| Crystal | Space group | System | Method | Remark | E − E(Pmm2 ordering) [meV/atom] |
|---|---|---|---|---|---|
| CdHgSSe | Ima2, orthorhombic | - | PBEsol+D3 | doubtful: it includes the strain energy of another functional's geometry | -0.316 |
| MnFe3B4 | Cm, monoclinic | - | HISS | doubtful: it includes the strain energy of another functional's geometry | 4.295 |
| Mo3VS8 | Cmcm, orthorhombic | - | HSE12s | doubtful: it includes the strain energy of another functional's geometry | 7.422 |
| GaInPAs | P2221, orthorhombic | - | PBEsol | - | -0.106 |
| Zn3HgSe4 | Fmm2, orthorhombic | Aem2-ordered | r2SCAN | - | -2.972 |
| In4AsSb3 | Fmm2, orthorhombic | - | r2SCAN | - | -2.025 |
| Cd4SSeTe2 | Fmm2, orthorhombic | - | Stillinger-Weber (force field) | - | -0.791 |
| Y2ScGaN4 | Pmmm, orthorhombic | - | r2SCAN | - | 70.71 |
| CaSnCd2O4 | P1, triclinic | - | HSE06 | doubtful: it includes the strain energy of another functional's geometry | -20.77 |